First-principles data

scalar-relativistic Hartree-Fock run on an isolated pair of neutral Mn and Cd atoms, lowest electronic state found, head-on collision, by centre-of-mass energy (remark: not checked against measurements) finished: r_min(E = 1000 eV) = 0.608 Å, r_min(E = 3000 eV) = 0.4291 Å